Simulation summary

At the transition-state theory on PBE0-D3(BJ) on r²SCAN+rVV10 geometries level, one He atom in amorphous GeSe (remark: not checked against measurements; a learned potential made the glass; uncertain by an order of magnitude or more; a real film may be far more permeable) shows a dilute-gas permeability at 25 °C (log10 of the value in mol/(m s Pa), median of 5 cells) of -24.4, a dilute-gas permeability at 200 °C (log10 of the value in mol/(m s Pa), median of 5 cells) of -20.3 and a dilute-gas permeability at 400 °C (log10 of the value in mol/(m s Pa), median of 5 cells) of -18.2.
At the HISS level, a vacancy of O in MgO [Fm-3m] (net spin 1 μB at charge +1 and 0 μB at charge 0) (remark: this method missed its lab check) shows a (+/0) level relative to the valence band maximum of 4.51 eV and a (+/0) level's depth below the conduction band minimum of 3.30 eV.
According to DD-RSH-CAM, Al-site Pb in ordered In<sub>0.25</sub>Al<sub>0.75</sub>P [P-43m, #215] (ordered alloy) (remark: this method missed its lab check) has a maximum stable charge state, q<sub>max</sub> of 1 e and a minimum stable charge state of -1 e.
According to r²SCAN + T-matrix, C-site Sb in 4H-SiC (4H phase, C h-site, charge state 0, spin magnetic moment 1 μ<sub>B</sub>) (remark: not checked against measurements; leaves out scattering by the defect's spin or reorientation) has a ν<sub>res</sub>, lowest resonant scattering frequency of phonons, sharp or broad, from phase shifts of 3.9 THz.
According to DFT (PBEsol), the band of the skeletal bend at CH bonded to two C and Ru (mixed with the bend of CH bonded to two C and Ru; skeletal bend at Ru bonded to 10 C; the higher in wavenumber of 2 such; one mode per cell) at the reacting site after the step RuCp2 → C10H9Ru* + H* (RuCp2 dissociates at a C-H bond of a ring) on p(2×2)-O on Ir(111) at a quarter monolayer in fcc hollows (1.0 nm² surface cell) (remark: not checked against measurements; the product may have lower forms) has a per-cell infrared absorption intensity for light polarized normal to the surface of 0.6 km/mol.
According to optB88-vdW//rev-vdW-DF2, the elementary step CH<sub>3</sub>CH<sub>2</sub>I* → CH<sub>2</sub>CH<sub>2</sub>I* + H* on (CH<sub>3</sub>)<sub>3</sub>CN-covered Mo(110) with 2.9 preadsorbed (CH<sub>3</sub>)<sub>3</sub>CN per nm² (supercell area of 1.75 nm²) (remark: the same calculation in rev-vdW-DF2 missed its lab check on clean surfaces' barriers; an adsorbed state may be short-lived; the barrier may be too high, as the path starts above the reactants' lowest state; the path may rise further; only an estimate, as no saddle converged; further bonds break past the saddle) has an activation energy of the reverse reaction from the separately adsorbed products of 0.99 eV.
According to r2SCAN meta-GGA, Ga on Sb's site next to interstitial H in zinc-blende GaSb [F-43m] (charge -1, Cs but nearly C3v symmetry, local vibrational mode: the 5th highest of 5) has a harmonic vibrational frequency of 270 cm-1.
According to HSE06 hybrid DFT, an N dangling bond (backed by two Ga and one Al) with added F near the interface of Si3N4 on the polar faces of Al0.25Ga0.75N (1.1 Å into the Al0.25Ga0.75N from interface 2, the N face, (000-1), of Al0.25Ga0.75N against Si3N4) (remark: one site in one model; the passivant doesn't stay bonded at the defect; the defect moves or rebonds away from this site; this method missed its lab check) has an A<sub>iso</sub>(14N) of the atom with the highest spin population, q = -1 of 31.9 MHz.
According to rev-vdW-DF2//r²SCAN+rVV10, a neutral P atom on C's site in H-covered diamond(111) (0.88 nm² cell) (remark: r2SCAN+rVV10 missed its lab check; a carrier lies partly on the slab's underside; a state is metallic, and so sensitive to the k-mesh) has a segregation energy from the eighth atomic layer to the top atomic layer (negative if favourable) of -1.78 eV, a segregation energy from the eighth atomic layer to the second atomic layer (negative if favourable) of -0.92 eV, a segregation energy from the eighth atomic layer to the third atomic layer (negative if favourable) of -0.28 eV, a segregation energy from the eighth atomic layer to the fourth atomic layer (negative if favourable) of -0.11 eV and a segregation energy from the eighth atomic layer to the top atomic layer, with that site's H gone to the gas as ½ H2 (negative if favourable) of -3.73 eV.
At the G0W0@ωB97X-D3(BJ)//ωB97X-D3(BJ) level, gaseous ZnCl(OPh) (name: chloro(phenoxo)zinc) (remark: not checked against measurements) shows a BE of occupied level 2 (levels counted from the highest, degeneracies grouped) of 9.3 eV, a BE of occupied level 3 (levels counted from the highest, degeneracies grouped) of 11.3 eV, a BE of occupied level 4 (levels counted from the highest, degeneracies grouped) of 11.9 eV, a BE of occupied level 5 (levels counted from the highest, degeneracies grouped) of 11.9 eV, a BE of occupied level 6 (levels counted from the highest, degeneracies grouped) of 12.0 eV and a BE of occupied level 7 (levels counted from the highest, degeneracies grouped) of 12.8 eV.
At the r²SCAN+rVV10 level, wurtzite ZnO with Cd on 25% of the cation sites ((0001) film at +2% biaxial strain, one quasi-random Zn36Cd12O48 cell, lowest unconstrained path found for polarization reversal in 48 formula units) (remark: not checked against measurements) shows a ΔE<sub>sw</sub> (switching barrier) of 49.7 meV per formula unit.
At the RPBE//r²SCAN+rVV10 level, the reaction Hf(CO)2* + 4 F* → Hf vacancy + HfF4(CO)2(g) at a top Hf atom (originally bonded to 6 F; already out on the surface, 6.3 Å from its lattice site) on fluorine-terminated m-HfO<sub>2</sub>(-111) with a F surface density of 18.3 nm⁻² (reconstructed surface, 1.31 nm² cell) (remark: not checked against measurements; the surface has many rebuilt forms, and lower ones may exist; the surface is metastable, as it has a lower form) shows a ΔE<sub>des</sub> of the etch product of 0.42 eV.